compound & space group & method & result \\
\hline
tetragonal Cr1 Ni1 Pt6 & No. 123 & DFT-r2SCAN & maximum spin moment within an atomic sphere 3.14 μ_B \\
orthorhombic Mg1 P1 Pt1 & No. 26 & DFT-r2SCAN & Re(ε) at 633 nm 20; imaginary part of the dielectric constant at a wavelength of 633 nm 17 \\
triclinic C16H15N3O6 & No. 1 & r2SCAN+rVV10 & hole effective mass m_h* at 11° from [100] 8.8 m₀; hole effective mass m_h* at 10° to the [1−1−1] axis 26 m₀; hole effective mass m_h* at 23° to the [1−11] axis 41 m₀ \\
tetragonal Ca2 Ge3 Pt4 Ti1 & No. 115 & DFT-r2SCAN & average volume per atom 18.5 Å^3/atom \\